| Formula | Symmetry | Case | experiment | Method | Remark | Result |
|---|---|---|---|---|---|---|
| interface of MgSe₀.₅₆₂₅S₀.₄₃₇₅ with Zn₀.₆₈₇₅Hg₀.₃₁₂₅Se, pseudomorphic on Zn₀.₁₈₇₅Cd₀.₈₁₂₅Se(001) | - | - | - | HSE06 + SOC | - | conduction band lineup (Zn0.6875Hg0.3125Se measured from MgSe0.5625S0.4375) -1.37 eV; valence band lineup (MgSe0.5625S0.4375 measured from Zn0.6875Hg0.3125Se) -1.17 eV; theoretical Eg(MgS₀.₄₃₇₅Se₀.₅₆₂₅) 3.59 eV; theoretical Eg(Hg₀.₃₁₂₅Zn₀.₆₈₇₅Se) 1.06 eV |
| I-43m Li3NbO4(110) on R-3m KErS2(10-14), fit 2 | - | - | - | r2SCAN+rVV10 with HSE06 band edges | 4f levels left out | valence band lineup (Li₃NbO₄ measured from KErS₂) -2.48 eV; conduction band lineup (Li₃NbO₄ measured from KErS₂) -0.200 eV |
| Fm3̄m Al(110) on an I4̄2d CuGaTe₂(110) substrate | - | - | - | r2SCAN+rVV10 with HSE06 band edges | this method failed a lab check: a barrier's change between two metals on one substrate | Schottky barrier height for electrons 0.842 eV; Schottky barrier height for holes 0.358 eV |
| Im3̄m Nb(110) on a P3̄m1 MgI₂(0001) substrate | - | - | - | r2SCAN+rVV10 with HSE06 band edges | this method failed a lab check: a barrier's change between two metals on one substrate | Schottky barrier height for electrons 0.652 eV; Schottky barrier height for holes 3.49 eV |
| Pm3̄m LiTl(110)/P6₃/mmc Ru(101̄1) interface, fit 4 | - | - | - | r2SCAN+rVV10 | - | work of interfacial separation 2.70 J m⁻²; shortest interatomic distance across the interface 2.60 Å; work function of LiTl minus that of Ru -1.24 eV |
| interface of Ge with Ga₀.₄₃₇₅Al₀.₅₆₂₅As, pseudomorphic on Ge(110) | - | - | - | HSE06 + SOC | this method failed a lab check: barrier for electrons | conduction band lineup (Ga0.4375Al0.5625As measured from Ge) 0.276 eV |
| P6₃/mmc MoSe₂(0001)/Pnma Mg₂SiO₄(100) interface | - | - | - | r2SCAN+rVV10 | - | work of interfacial separation 0.462 J m⁻²; shortest interatomic distance across the interface 2.69 Å; interfacial dipole energy -0.0164 eV |
| P4̄2₁m BaSe₃(100)/Fm3̄m BaF₂(111) junction | - | - | - | r2SCAN+rVV10 with HSE06 band edges | - | valence band lineup (BaSe₃ measured from BaF₂) 3.96 eV; conduction band lineup (BaSe₃ measured from BaF₂) -3.02 eV |
| orthorhombic SnZnN₂ | Pna2₁ | carriers: electrons | - | HSE06 | - | me* (HSE06, lightest direction) 0.12 mₑ; largest principal electron effective mass (HSE06) 0.14 mₑ; assured m*_DOS,e (HSE06) 0.12 mₑ; HSE06 conduction-band complexity factor 0.9; assured HSE06 conduction-band complexity factor 0.9; minimum vertical separation between the two lowest conduction bands near the CBM (HSE06) 2.73 eV |
| P6₃/mmc V₂GaC(0001)/P6₃/mmc Ti(0001) interface | - | - | - | r2SCAN+rVV10 | - | work of interfacial separation 5.11 J m⁻²; shortest interatomic distance across the interface 2.73 Å; work function of V₂GaC minus that of Ti 0.163 eV |
| MnHfGe | Pnma | - | - | r²SCAN | - | atomic volume 16 Å3/atom |
| Fm3̄m TiC(100)/P6₃/mmc Ta₂GaC(0001) interface | - | - | - | r2SCAN+rVV10 | - | work of interfacial separation 4.41 J m⁻²; shortest interatomic distance across the interface 2.21 Å; work function of TiC minus that of Ta₂GaC -0.447 eV |
| P6/mmm VB₂(101̄1)/R3̄m Ba₂NF(101̄4) interface | - | - | - | r2SCAN+rVV10 | this method failed a lab check: work of separation | work of interfacial separation 1.59 J m⁻² |
| Fdd2 Ba₃P₄(010)/I4/mmm Ba₂ZnN₂(001) junction | - | - | - | r2SCAN+rVV10 with HSE06 band edges | - | valence band lineup (Ba₃P₄ measured from Ba₂ZnN₂) -0.676 eV; conduction band lineup (Ba₃P₄ measured from Ba₂ZnN₂) -0.789 eV |
| interface of Zn₀.₆₂₅Mg₀.₃₇₅O with ZnO, pseudomorphic on ZnO(0001) | - | - | - | HSE06 + SOC | this method failed a lab check: barrier for holes | valence band lineup (Zn0.625Mg0.375O measured from ZnO) -0.334 eV |
| I4̄2d MgSiAs₂(100)/Pn3̄m Cu₂O(111) interface | - | - | - | r2SCAN+rVV10 | - | work of interfacial separation 1.73 J m⁻²; shortest interatomic distance across the interface 1.66 Å; interfacial dipole energy 0.0429 eV |
| P3̄m1 Ta₂C(011̄1)/F4̄3m CuBr(110) interface | - | - | - | r2SCAN+rVV10 | - | shortest interatomic distance across the interface 1.93 Å; interfacial dipole energy 0.136 eV |
| Im-3m Li(110) on P63/mmc RhTe(10-10) | - | - | - | r2SCAN+rVV10 | - | work of interfacial separation 1.98 J m⁻²; shortest interatomic distance across the interface 2.61 Å; work function of Li minus that of RhTe -1.52 eV |
| P6₃/mmc WS₂(0001)/Fm3̄m Be₂C(111) interface, fit 2 | - | - | - | r2SCAN+rVV10 | - | work of interfacial separation 0.437 J m⁻²; shortest interatomic distance across the interface 2.83 Å; interfacial dipole energy 0.768 eV |
| MgSr₃O | Pm3̄m | - | - | r2SCAN+rVV10 | - | G-modulus 20 GPa; E-modulus 50 GPa |
| AgEuCaSi₃ | Fmmm | - | - | r²SCAN | - | G-modulus 48 GPa; E-modulus 116 GPa |
| Pnma PtSi(101)/P6₃/mmc Zr₂InN(0001) interface | - | - | - | r2SCAN+rVV10 | - | work of interfacial separation 4.32 J m⁻²; shortest interatomic distance across the interface 2.61 Å; work function of PtSi minus that of Zr₂InN 0.469 eV |
| F4̄3m GaSb(110)/Fm3̄m CaSe(100) interface | - | - | - | r2SCAN+rVV10 | - | work of interfacial separation 0.398 J m⁻²; shortest interatomic distance across the interface 2.66 Å; interfacial dipole energy 0.997 eV |
| R3̄m KYS₂(0001)/Fm3̄m ThO₂(111) junction | - | - | - | r2SCAN+rVV10 with HSE06 band edges | - | valence band lineup (KYS₂ measured from ThO₂) 4.54 eV; conduction band lineup (KYS₂ measured from ThO₂) 1.76 eV |
| α-ThSi2-type LaSi₂ | - | - | density = 5 g/cm³ (tetragonal, ThSi2 type) | r²SCAN | - | crystallographic density Dx 4.94 g/cm^3; energy above the convex hull of competing phases -13 meV atom⁻¹; E_coh 5.13 eV per atom; density of states at the Fermi level 0.44 per eV per atom |
| P21/c La2SiO5(100) on R-3c AlF3(11-20) | - | - | - | r2SCAN+rVV10 with HSE06 band edges | - | valence band lineup (La₂SiO₅ measured from AlF₃) 5.00 eV; conduction band lineup (La₂SiO₅ measured from AlF₃) 0.497 eV |
| I4/mmm K₂MgH₄(001)/Pm3̄m BaSnO₃(100) junction | - | - | - | r2SCAN+rVV10 with HSE06 band edges | - | valence band lineup (K₂MgH₄ measured from BaSnO₃) 0.219 eV; conduction band lineup (K₂MgH₄ measured from BaSnO₃) 2.24 eV |
| Fm-3m Li2O(111) on Fm-3m HfO2(111) | - | - | - | r2SCAN+rVV10 | - | work of interfacial separation 0.387 J m⁻²; shortest interatomic distance across the interface 2.33 Å; interfacial dipole energy -0.319 eV |
| R3̄m RbErO₂(0001)/I4̄2d AgAlSe₂(103) interface, fit 3 | - | - | - | r2SCAN+rVV10 | - | work of interfacial separation 0.319 J m⁻²; shortest interatomic distance across the interface 3.40 Å; interfacial dipole energy -3.40 eV |
| C2/m TiO(20-1) on Im-3m W(100), fit 2 | - | - | - | r2SCAN+rVV10 | - | work of interfacial separation 3.32 J m⁻²; shortest interatomic distance across the interface 2.20 Å; work function of TiO minus that of W -1.69 eV |
| InGaP₂(001)–Gd₃Si₅ interface | - | - | - | r2SCAN with HSE06 band edges | this method failed a lab check: a barrier's change between two contacts on one III–V crystal; this method failed a lab check: a barrier's change between two nitrides or other such compounds on Si or Ge; 4f levels left out | Schottky barrier height for electrons 0.680 eV; Schottky barrier height for holes 1.05 eV |
| Pm3̄m SrZrO₃(100)/Fd3̄m Ge(100) junction | - | - | - | r2SCAN+rVV10 with HSE06 band edges | - | valence band lineup (SrZrO₃ measured from Ge) -4.00 eV; conduction band lineup (SrZrO₃ measured from Ge) 0.175 eV |